Formula, Symmetry, Functional, Result
rhombohedral Sc4Pd2AgAu intermetallic, R-3m, DFT (r2SCAN), occupation n_3d per Sc atom 1.8; Sc 3d-band center vs. EF (occupied states) -2.24 eV; occupation n_4d per Pd atom 9.3; Pd 4d-band center vs. EF (occupied states) -3.47 eV; occupation n_4d per Ag atom 9.7; Ag 4d-band center vs. EF (occupied states) -5.58 eV
tetragonal plutonium osmium silicide PuOs2Si2, I4/mmm, DFT (r2SCAN), occupation n_6d per Pu atom 2.5; Pu 6d-band center vs. EF (occupied states) -3.48 eV; occupation n_5f per Pu atom 5.3; Pu 5f-band center vs. EF (occupied states) -0.81 eV; occupation n_5d per Os atom 7.1; Os 5d-band center vs. EF (occupied states) -2.66 eV
orthorhombic sodium cobalt protactinium oxide NaCoPaO4, Imma, r2SCAN+U, occupation n_3d per Co atom 7.2; mean energy of the filled cobalt 3d states measured from the valence band edge -2.61 eV; occupation n_6d per Pa atom 1.6; mean energy of the filled protactinium 6d states measured from the valence band edge -3.58 eV; occupation n_5f per Pa atom 1.5; mean energy of the filled protactinium 5f states measured from the valence band edge -1.96 eV
hexagonal erbium disilicide, -, DFT (r2SCAN), occupation n_5d per Er atom 2.3; Er 5d-band center vs. EF (occupied states) -3.23 eV; occupation n_3p per Si atom 2.9; Si 3p-band center vs. EF (occupied states) -4.54 eV
monoclinic BaCaH2O8P2, P2_1/c, DFT (r2SCAN), occupation n_2p per O atom 5.1; mean energy of the filled oxygen 2p states measured from the valence band edge -2.60 eV
tetragonal FGe3Sr5, I4/mcm, DFT (r2SCAN), occupation n_4s per Ge atom 1.7; Ge 4s-band center vs. EF (occupied states) -7.35 eV; occupation n_4p per Ge atom 4.0; Ge 4p-band center vs. EF (occupied states) -1.11 eV; occupation n_2p per F atom 5.8; F 2p-band center vs. EF (occupied states) -6.97 eV
Ca3V2Si4O14, C2/c, r2SCAN+U, occupation n_3d per V atom 3.1; mean energy of the filled vanadium 3d states measured from the valence band edge -2.27 eV; occupation n_3p per Si atom 0.9; mean energy of the filled silicon 3p states measured from the valence band edge -6.93 eV; occupation n_2p per O atom 5.2; mean energy of the filled oxygen 2p states measured from the valence band edge -4.97 eV
monoclinic La4RhSn intermetallic, P2_1/m, DFT (r2SCAN), occupation n_5s per Sn atom 1.4; Sn 5s-band center vs. EF (occupied states) -7.01 eV; occupation n_5p per Sn atom 3.0; Sn 5p-band center vs. EF (occupied states) -1.64 eV
rhombohedral CaMoO12P3Ti, R3c, r2SCAN+U, occupation n_2p per O atom 5.0; mean energy of the filled oxygen 2p states measured from the valence band edge -4.63 eV
monoclinic sodium uranium sulfide Na2US3, C2/m, DFT (r2SCAN), occupation n_6d per U atom 2.4; occupation n_5f per U atom 2.9; U 5f-band center vs. EF (occupied states) -1.21 eV; occupation n_3p per S atom 4.7; S 3p-band center vs. EF (occupied states) -3.14 eV
triclinic C21H19N3O4, P1, r2SCAN+rVV10, occupation n_2p per N atom 3.7; mean energy of the filled nitrogen 2p states measured from the valence band edge -4.84 eV
tetragonal CaSc4Ir5 intermetallic, P4/mmm, DFT (r2SCAN), occupation n_3d per Sc atom 1.9; Sc 3d-band center vs. EF (occupied states) -2.74 eV; occupation n_5d per Ir atom 8.2; Ir 5d-band center vs. EF (occupied states) -2.64 eV